Calculated properties

Crystal & System & Method & Remark & Impurity segregation energy, bulk Cu interstitial site as zero (negative = exothermic segregation) [eV] \\
\hline
N segregated to the coincidence interface between Cu(001) and TiN(001) & substituting on the most compressed Cu site, one solute atom per 0.83 nm², matched at 13:9 surface cells, rotated by 33.7°, TiN strained by 1.5% and 1.5% & r2SCAN & not checked against measurements; an idealized interface, with no sites tried inside the TiN & 0.05 \\